amorphous In-Ga-Zn oxide (In:Ga:Zn = 4:2:3), O atom (bonded to 3 Ga; to 3 Ga and 1 Zn without the defect; 3.80 Å from the defect) at interstitial H (charge -1; as a hydroxyl; nearest metals Zn at 2.4 Å, In at 2.7 Å, In at 2.8 Å, In at 2.8 Å and Ga at 3.4 Å); r2SCAN (remark: such values missed their lab check; a learned potential made the glass; it may ionize in a larger cell; metals trap two of the electrons, and in HSE06 such forms are almost never as stable as charge +1; includes a lasting rearrangement of the glass); ¹⁷O quadrupole coupling constant (C_Q): 4.25 MHz; η (EFG): 0.39
amorphous In-Ga-Zn-O (In:Ga:Zn = 1:3:2), O atom (bonded to 3 Ga; 2.63 Å from the defect) at an O vacancy holding one H (charge -1; as H on metal; the missing O was bonded to 2 Ga and 1 Zn; nearest metals Ga at 1.6 Å, Zn at 1.7 Å, Ga at 1.9 Å, Ga at 2.9 Å and Zn at 3.4 Å); LAK on r2SCAN geometries (remark: such values missed their lab check; a learned potential made the glass; it may ionize in a larger cell; metals trap two of the electrons, and in HSE06 such forms are almost never as stable as charge +1); ¹⁷O quadrupole coupling constant (C_Q): 4.86 MHz
amorphous In-Ga-Zn oxide (In:Ga:Zn = 5:1:3), O atom (bonded to 3 In; 3.31 Å from the defect) at an O vacancy with one H 2.5 Å away (charge -1; as H on metal; the missing O was bonded to 3 In and 1 Zn; the metals nearest to the vacant site are In at 1.6 Å, In at 1.8 Å, Zn at 2.7 Å, In at 2.7 Å and In at 3.3 Å); HSE06 on r2SCAN geometries (remark: such values missed their lab check; a learned potential made the glass; metals trap two of the electrons, and in HSE06 such forms are almost never as stable as charge +1); ¹⁷O quadrupole coupling constant (C_Q): 4.79 MHz
amorphous In-Ga-Zn-O (In:Ga:Zn = 5:1:6), O atom (bonded to 2 In, 1 Ga and 1 Zn; 2.88 Å from the defect) at an O vacancy holding one H (charge +1; as H on metal; the missing O was bonded to 3 In; nearest metals In at 2.1 Å, In at 2.3 Å, In at 2.5 Å, Zn at 3.4 Å and In at 3.5 Å); HSE06 on r2SCAN geometries (remark: such values missed their lab check; a learned potential made the glass); ¹⁷O quadrupole coupling constant (C_Q): 3.77 MHz
gallium zinc oxide (amorphous, 1 Ga per 5 Zn), O atom (neighbours Ga at 1.83 Å (which has 4 O), Zn at 1.93 Å (4 O), Zn at 2.03 Å (4 O), Zn at 2.06 Å (3 O); 2.45 Å from the defect) at an O vacancy holding one H (charge +1; as H on metal; the missing O was bonded to 1 Ga and 2 Zn; nearest metals Zn at 1.7 Å, Zn at 1.9 Å, Ga at 2.4 Å, Zn at 2.8 Å and Zn at 2.8 Å); HSE06 on r2SCAN geometries (remark: such values missed their lab check; a learned potential made the glass); ¹⁷O quadrupole coupling constant (C_Q): -3.09 MHz; η (EFG): 0.32
amorphous In-Ga-Zn-O (In:Ga:Zn = 10:1:1), O atom (bonded to 3 In and 1 Zn; 3.83 Å from the defect) at interstitial H (charge +1; as a hydroxyl; nearest metals In at 2.6 Å, Ga at 2.7 Å, In at 2.7 Å, In at 3.3 Å and In at 3.4 Å); LAK on r2SCAN geometries (remark: such values missed their lab check; a learned potential made the glass; includes a lasting rearrangement of the glass); ¹⁷O quadrupole coupling constant (C_Q): 2.33 MHz
indium gallium oxide (amorphous, 2 In per 1 Ga), O atom (bonded to 3 In and 1 Ga; 3.50 Å from the defect) at an O vacancy with one H 4.1 Å away (charge -1; as H on metal; the missing O was bonded to 1 In and 2 Ga; the metals nearest to the vacant site are In at 1.6 Å, In at 1.6 Å, In at 2.9 Å, In at 3.2 Å and Ga at 3.5 Å); r2SCAN (remark: such values missed their lab check; a learned potential made the glass; metals trap two of the electrons, and in HSE06 such forms are almost never as stable as charge +1); ¹⁷O quadrupole coupling constant (C_Q): -4.43 MHz; η (EFG): 0.62
gallium zinc oxide (amorphous, 1 Ga per 1 Zn), O atom (bonded to 2 Ga and 1 Zn; 3.56 Å from the defect) at interstitial H (charge -1; as a hydroxyl; nearest metals Zn at 2.4 Å, Zn at 2.4 Å, Zn at 2.5 Å, Zn at 2.6 Å and Ga at 2.7 Å); LAK on r2SCAN geometries (remark: such values missed their lab check; a learned potential made the glass; metals trap two of the electrons; includes a lasting rearrangement of the glass); ¹⁷O quadrupole coupling constant (C_Q): 5.06 MHz
amorphous In-Zn oxide (In:Zn = 2:1), O atom (bonded to 2 In and 2 Zn at 2.02 to 2.19 Å), defect-free, quenched sample 6; r2SCAN with semicore states (remark: such values missed their lab check; a learned potential made the glass); ¹⁷O quadrupole coupling constant (C_Q): -1.54 MHz
amorphous InGaZnO4 (cooled at 3 K/ps), O atom (bonded to 2 Ga and 2 Zn; 3.76 Å from the defect) at interstitial H (charge +1; as a hydroxyl; nearest metals Ga at 2.2 Å, Zn at 2.4 Å, Zn at 2.4 Å, Zn at 2.5 Å and In at 2.7 Å); r2SCAN (remark: such values missed their lab check; a learned potential made the glass); ¹⁷O quadrupole coupling constant (C_Q): 3.91 MHz; η (EFG): 0.72
amorphous In-Ga-Zn-O (In:Ga:Zn = 3:2:1), O atom (bonded to 2 In and 1 Ga; 3.31 Å from the defect) at an O vacancy holding one H (charge -1; as H on metal; the missing O was bonded to 2 In and 1 Ga; nearest metals Ga at 1.7 Å, In at 1.8 Å, In at 2.2 Å, Ga at 3.1 Å and Ga at 3.4 Å); HSE06 on r2SCAN geometries (remark: such values missed their lab check; a learned potential made the glass; it may ionize in a larger cell; metals trap two of the electrons, and in HSE06 such forms are almost never as stable as charge +1); ¹⁷O quadrupole coupling constant (C_Q): 5.83 MHz
indium gallium oxide (amorphous, 1 In per 5 Ga), O atom (bonded to 1 In and 2 Ga; 2.94 Å from the defect) at an O vacancy holding one H (charge -1; as H on metal; the missing O was bonded to 1 In and 2 Ga; nearest metals Ga at 1.6 Å, In at 1.7 Å, Ga at 2.2 Å, Ga at 3.3 Å and In at 3.4 Å); LAK on r2SCAN geometries (remark: such values missed their lab check; a learned potential made the glass; metals trap two of the electrons, and in HSE06 such forms are almost never as stable as charge +1; includes a lasting rearrangement of the glass); ¹⁷O quadrupole coupling constant (C_Q): 4.40 MHz